| Compound | Symmetry | System | Method | Surface energy [J/m²] |
|---|---|---|---|---|
| AgGaAsBr | Cc | (010) surface, 8.3 Å film | SevenNet-0 (machine-learned potential) | 0.1 |